formula, symmetry, method, result
cubic Ca3FeAlSi3O12, "Ia-3, cubic", r2SCAN+U, principal EFG component V_zz at the Ca site -3.56 ×10²¹ V/m²; EFG asymmetry parameter η at the Ca site 0.24; modulus of the calcium nuclear quadrupole coupling e²Qq/h 3.51 MHz; Ca NQR frequency ν_NQR (highest line) 0.748 MHz; principal EFG component V_zz at the Fe site 3.59 ×10²¹ V/m²; EFG asymmetry parameter η at the Fe site 0.00
Sr2GaAl, P21/m, r²SCAN, principal EFG component V_zz at the Ga site -4.87 ×10²¹ V/m²; EFG asymmetry parameter η at the Ga site 0.07; modulus of the gallium nuclear quadrupole coupling e²Qq/h 20.1 MHz; Ga NQR frequency ν_NQR (highest line) 10.1 MHz; principal EFG component V_zz at the Al site -1.21 ×10²¹ V/m²; EFG asymmetry parameter η at the Al site 0.05
cubic Sr2AlRuO6, "Fm-3m, cubic", r²SCAN, principal EFG component V_zz at the O site 7.98 ×10²¹ V/m²; EFG asymmetry parameter η at the O site 0.04; modulus of the oxygen nuclear quadrupole coupling e²Qq/h 4.94 MHz; O NQR frequency ν_NQR (highest line) 1.48 MHz
monoclinic Li5TcO6, "C2/m, monoclinic", r²SCAN, principal EFG component V_zz at the Tc site -2.58 ×10²¹ V/m²; EFG asymmetry parameter η at the Tc site 0.27; modulus of the technetium nuclear quadrupole coupling e²Qq/h 8.03 MHz; Tc NQR frequency ν_NQR (highest line) 1.33 MHz